Calculated properties

La2Bi (I4/mmm), +1.5% biaxial strain in the (001) plane / DFT (PBEsol) / mean density of states in a window of roughly ±0.2 eV centred on EF 1.387 states/eV per atom / energy relative to the unstrained structure 3.785 meV atom⁻¹ / ⟨σ∥⟩ (tension positive) 1.349 GPa
VMoTe4 (P2/m) / DFT (PBE) (remark: doubtful) / mean density of states in a window of roughly ±0.2 eV centred on EF 0.633 states/eV per atom
Cu2CdSnO4 (P-31m) / r2SCAN meta-GGA / mean density of states in a window of roughly ±0.4 eV centred on EF 0.137 states/eV per atom / energy relative to the ordered P-3m1 structure -259.9 meV atom⁻¹
TaW2Mo (P2/m) / MACE-MPA-0 (machine-learned potential) (remark: without LO-TO splitting) / ω_max(Γ) 232 cm⁻¹
Li2ZnTiH8 (P-1) / DFT (PBE) / directional harmonic mean hole mass ⟨1/mh*⟩⁻¹ 1.294 mₑ
SbAlO3 (P4mm), at 1 GPa / rev-vdW-DF2 / mean atomic volume 11.4 Å3/atom
SnSi5Ge6 (Cm), +2.4% uniaxial strain along [100], other dimensions held / DFT (PBE) / energy relative to the unstrained structure 5.774 meV atom⁻¹ / uniaxial stress (tension positive) 3.332 GPa
NbN (I41md) / DFT (PBEsol) / lowest ω_opt(Γ) (< 0 if imaginary) 220.4 cm⁻¹